Computed values

Calculations on the dissociation of adsorbed N2H4 into adsorbed NH2NH and H on CO-precovered Mo(110) (12.5 CO per nm²) (in-plane cell area 1.12 nm²) with rev-vdW-DF2 (remark: this method missed its lab check on clean surfaces' barriers; any barrier to entering the layer is left out) yield a saddle-point energy with respect to the gaseous reactant of -0.38 eV.